Simulation summary

monoclinic Ga2O3, substitutional vanadium on the Ga site, 1×10²⁰ defects per cm³ on octahedral gallium sites, each of charge +2, ignoring scattering by free electrons and holes, mean over crystal directions
functional: r2SCAN + T-matrix and Boltzmann transport
remark: this method missed its lab check on dopants that give free carriers; the change in the bonds probably reaches beyond the atoms calculated
κ_lat at room temperature with the defects modeled as pure mass disorder: 18.6 W/(m·K)

C_Si point defect near the interface of SiO2 on Si3N4, site with 1 N and 3 O neighbors in amorphous SiO2, 1.8 Å away from interface 2
functional: HSE06 hybrid DFT
remark: one site in one model
total spin magnetisation in charge state 0: 0.00 Bohr magnetons
shortest bond distance from the C atom, to a neighbouring O, charge state 0: 1.158 angstrom
IAO charge of the C atom, charge state 0: 0.62 e

gallium zinc oxide (amorphous, 2 Ga per 1 Zn), O atom (neighbours Ga at 1.82 Å (which has 4 O), Zn at 1.93 Å (4 O), Zn at 1.94 Å (4 O)), undefected host, quenched structure no. 2, broadening width 1 eV, energies corrected to reproduce the experimental peak in ZnO
functional: r2SCAN with half a core hole
remark: such values missed their lab check; a learned potential made the glass
O K-edge absorption onset at a cross section of 0.25 Mb: 532.39 eV
O K-edge XAS centroid (528–548 eV): 538.77 eV
location of the 1st of 2 maxima in the O K-edge absorption cross-section: 536.4 eV
energy of the 2nd of 2 maxima in the oxygen K-edge X-ray absorption spectrum: 541.9 eV

sphalerite-type AlN with Ca and Sn occupying 16.7% and 16.7% of the cation sublattice, respectively, cell and ions relaxed to zero stress, single Al32Ca8Sn8N48 SQS cell
functional: HSE06 on r2SCAN+rVV10 geometries
remark: not checked against measurements
relative energy with respect to the wurtzite phase: 40.0 meV per formula unit